DFT-PBEsol predicts that Mg$_{3}$Zn$_{3}$S$_{4}$Se$_{2}$ (P3m1) (remark: doubtful) has a lattice thermal conductivity κ$_{L}$ along c at 300 K of 4.921 W/(m K). DFT-r2SCAN predicts that ZnGa$_{2}$GeN$_{4}$ (I-42m) (+4.5% biaxial strain in the (001) plane) (remark: doubtful: two programs disagree under PBEsol) has a lattice thermal conductivity κ$_{L}$ along c at 300 K of 57.02 W/(m K). DFT-r2SCAN predicts that ZnHgTe2 (P3m1) (remark: doubtful) has a lattice thermal conductivity κ$_{L}$ along c at 300 K of 1.427 W/(m K). DFT-PBEsol gives Ba$_{3}$BPO$_{3}$ (P6$_{3}$/mmc) (remark: doubtful: two programs disagree under PBEsol) a lattice thermal conductivity κ$_{L}$ along c at 300 K of 1.355 W/(m K) and an isotropic average of the lattice thermal conductivity tensor at 300 K in the absence of isotopic disorder of 1.609 W/(m K).